DFT results

Task: estimate the HSE06 result for YCuZn4 (No. 160).
Answer: volume per atom 16.9 Å³/atom

Q: What does PBEsol give for LaYMn2Fe2P4 (C222)?
A: The E_f is -1.07 eV/atom.

Q: What does PBEsol+SOC give for NaLiRaSnSe4 (No. 82) (remark: doubtful: it includes the strain energy of another functional's geometry)?
A: The E_f is -1.12 eV/atom.

Task: estimate the LDA result for Co3PdSi4 (R3).
Answer: theoretical bandgap 0.00 eV

Q: What does PBEsol give for Cu2CdSiSeSTe2 (No. 1)?
A: The bulk elastic modulus is 65 GPa.

Q: What does r2SCAN give for Cu3SbTe4 (C2/m)?
A: The E_f is 0.01 eV/atom.

Q: What does PBEsol+D3(BJ) give for Na6OS2 (No. 164) (remark: doubtful: it includes the strain energy of another functional's geometry)?
A: The E_f is -1.19 eV/atom.

Task: estimate the rSCAN result for LiInTe2 (R-3m) (remark: doubtful: it includes the strain energy of another functional's geometry).
Answer: E_f -0.65 eV/atom